Task: estimate the RPBE result for TaNO (C2/m) (remark: doubtful).
Answer: electron effective mass 1.15 electron masses

Task: estimate the rev-vdW-DF2 result for beta-yttrium pyrosilicate (C2/m, #12).
Answer: electron effective mass 0.53 electron masses

Q: What does r²SCAN give for Ga4P3As (Amm2) (at 3 GPa)?
A: The electron effective mass is 0.35 electron masses.

Q: What does PBEsol give for Al3InN4 (I4/mmm) (+2.4% uniaxial strain along [001]) (remark: doubtful: differences from other cells or methods may come from unequal k-meshes, smearings or other settings)?
A: The electron effective mass is 0.34 electron masses.

Q: What does r²SCAN give for In2GaAlAs3P (Cm)?
A: The electron effective mass is 0.07 electron masses.

Q: What does r2SCAN+D3(BJ) give for ferroelectric lithium niobate (-1% uniaxial deformation along [1-100]) (remark: doubtful)?
A: The electron effective mass is 1.14 electron masses.

Task: estimate the PBEsol result for Ta2O5 (Pmmn) (-1.5% uniaxial strain along [001]).
Answer: electron effective mass 0.40 electron masses

Task: estimate the PBEsol result for monoclinic TaNbO5 (P2/m, #10) (biaxial ε_∥ = -1%, (100) plane) (remark: doubtful).
Answer: electron effective mass 0.65 electron masses

Q: What does PBE give for MgCo2O4 (Pmmn)?
A: The electron effective mass is 1.06 electron masses.

Task: estimate the AM05 result for tetragonal LaSiGeTaO8 (I-4m2, #119) (biaxial ε_∥ = -1.5%, (100) plane) (remark: doubtful).
Answer: electron effective mass 2.06 electron masses

Task: estimate the PBE result for orthorhombic HfZr2SiO8 (Amm2, #38).
Answer: electron effective mass 0.77 electron masses

Task: estimate the PBE+D3(BJ) result for orthorhombic AuAlSe2 (Pmn2_1, #31) (uniaxial ε_[100] = +2.4%, ε_⊥ = 0).
Answer: electron effective mass 0.34 electron masses